DFT results

formula; method; remark; E_d (hopping, easiest direction) [eV]; E_a for exchange with a surface atom [eV]
isolated Cu adatom on Cu(100) with 0.25 ML of Al substituted into the surface layer; RPBE; "not checked against measurements; the added element's arrangement is assumed"; 0.544; 0.818
isolated Ru adatom on Ru(0001) with 0.25 ML of Bi substituted into the surface layer; RPBE; "not checked against measurements; the clean slab's structure differs between functionals; the added element's arrangement is assumed"; 1.031; 0.668